Computed values

GFN1-xTB (tight binding) predicts that GaAl2P3 (space group P31m) has a mean atomic volume of 21.8 Å^3/atom.

PET-OMAD-S+D3(BJ) (machine-learned potential) predicts that Janus SnSSe (+3% [11-20] uniaxial strain) (remark: doubtful: it relaxed to a cell whose proportions differ from the given one's by over 8%) has a mean atomic volume of 22.4 Å^3/atom.